formula & symmetry & system & theory & net magnetic moment μ [μB per atom] \\
\hline
rhombohedral PdCo$_3$ & No. 166 & -2.25% biaxial (0001) strain at constant perpendicular cell length & DFT-PBEsol & 1.3 \\